Computed values

Within r2SCAN, Sc7C5 (space group C2/m) is found to have a bulk elastic modulus of 129 GPa.

Within r²SCAN+rVV10, C26H22N6S8 (space group P-1) is found to have a mean Bader basin volume V_Bader of C of 9.5 Å^3, a mean Bader basin volume V_Bader of H of 6.5 Å^3, a mean Bader basin volume V_Bader of N of 18.3 Å^3 and a mean Bader basin volume V_Bader of S of 25.8 Å^3.

Within HSE06, ZnAlF5 (space group Immm) is found to have a computed electronic band gap of 7.96 eV.

K3Sm3HfS8 (space group R-3m) was studied in r²SCAN+rVV10, where its Hf quadrupolar coupling constant C_Q (absolute value) equals 146 MHz and its highest pure quadrupole resonance frequency of hafnium equals 31.3 MHz.

BiBa2At (space group R-3m) was studied in r²SCAN+rVV10, where its barium 5p occupation number per atom equals 6.0, its Ba 5p-band center vs. VBM (occupied states) equals -13.45 eV, its bismuth 6s occupation number per atom equals 1.8, its Bi 6s-band center vs. VBM (occupied states) equals -8.97 eV, its bismuth 6p occupation number per atom equals 5.0 and its Bi 6p-band center vs. VBM (occupied states) equals -0.45 eV.

Within r²SCAN+rVV10, C19H13CoNO5 (space group C2/c) is found to have an E(VB) − E(VB−1) in the spin channel of the valence-band maximum of 0.11 eV.

Within r2SCAN, intermetallic Mg2HfTiRh4 (space group P4/mmm) is found to have a computed band gap with SOC of 0.00 eV.

Within r²SCAN+rVV10, ThSrP2S8 (space group P4_2/mbc) is found to have an elastic modulus c11 of 49.4 GPa, an elastic modulus c12 of 21.3 GPa, an elastic modulus c13 of 23.9 GPa, an elastic modulus c33 of 82.1 GPa, an elastic modulus c44 of 17.8 GPa and an elastic modulus c66 of 14.5 GPa.

Within r2SCAN, intermetallic Ba3Pt2Zn3 (space group Cmcm) is found to have a position of the reflectivity dip of 450 nm and a reflectance at the dip of 38 %.

intermetallic Ce3RuSn6 (space group Cmcm) was studied in r2SCAN, where its abs(m_spin) on Ce (SOC) equals 0.98 Bohr magnetons.

Ti7Bi2 (space group P-62m) was studied in r2SCAN, where its magnetization equals 0.003 T and its DOS spin polarization at E_F equals 6 %.

Zr2Cs3P5S18 (space group Cc) was studied in r²SCAN+rVV10, where its convex hull distance ΔE_hull equals 0.0 meV atom⁻¹, its cohesive energy equals 4.07 eV per atom and its crystallographic density D_x equals 2.77 g/cm^3.